Simulation summary

HSEsol gives RuTeSe in P213 a magnetic moment per atom of 0.00 Bohr magnetons per atom.
r2SCAN+rVV10 gives Ba3(UO2)2(As2O7)(AsO4)2 in C2/c a magnetic moment per atom of 0.00 Bohr magnetons per atom.
HSE06 predicts that Zn2AuBS4 in I-42m has a magnetic moment per atom of 0.00 Bohr magnetons per atom.
r2SCAN+rVV10 gives Ca4Au3Bi in Pmm2 a magnetic moment per atom of 0.00 Bohr magnetons per atom.